Calculated properties

rhombohedral Sr2Al3Si (space group R-3m) by r²SCAN => imaginary part of the interband dielectric function at 0.5 eV 43, imaginary part of the interband dielectric function at 0.75 eV 41, imaginary part of the interband dielectric function at 1 eV 41, imaginary part of the interband dielectric function at 1.25 eV 34, imaginary part of the interband dielectric function at 1.5 eV 33, imaginary part of the interband dielectric function at 2 eV 21
Sr2PdPtIn4 (space group Amm2) by r²SCAN => atomic volume 24.6 A^3/atom
triclinic CsAuI4O12 (space group P-1) by r²SCAN => energy above the hull (EAH) 0.0 meV/atom, cohesive energy E_c 2.86 eV atom⁻¹, ρ 5.48 g/cm³, spin-orbit-corrected formation energy per atom -0.451 eV atom⁻¹
orthorhombic Sc2InPuO8 (space group Cmmm) by r2SCAN+U => formation energy per atom -2.83 eV atom⁻¹
orthorhombic LiAgSnCl4 (space group Imma) by r2SCAN+rVV10 => mean Li Bader volume 3.8 Å³, mean Ag Bader volume 19.4 Å³, mean Sn Bader volume 21.5 Å³, mean Cl Bader volume 31.8 Å³
Nb2PtSe4S2 (space group C2/m) by r2SCAN+rVV10 => unscreened intraband plasma energy 2.28 eV, lowest of the three principal unscreened plasma energies 0.41 eV, first (lowest) plasmon energy 21.09 eV, solar absorptance of an opaque sample 63 %, visible transmittance T_vis at a film thickness of 10 nm 42 %, spectral width of the hyperbolic regime 0.24 eV
rhombohedral RuRh2Pt (space group R-3m) by r²SCAN => zz component of the Ru electric-field-gradient tensor in its principal axis system 1.37 ×10²¹ V/m², ruthenium electric field gradient (EFG) asymmetry parameter 0.00, abs(C_Q) for Ru 15.2 MHz, max. NQR freq. (Ru) 4.57 MHz, zz component of the Rh electric-field-gradient tensor in its principal axis system 1.09 ×10²¹ V/m², rhodium electric field gradient (EFG) asymmetry parameter 0.00
monoclinic MnSb2S4 (space group C2/m) by r2SCAN+rVV10 shifted to the HSE06 gap => n_∞ 2.86, high-frequency dielectric constant ε_∞ 8.17, 589 nm refractive index 3.23, zero-frequency electronic birefringence Δn(0) 0.347, birefringence at 589 nm 0.457, threshold energy for direct absorption of 1 per micrometer 2.33 eV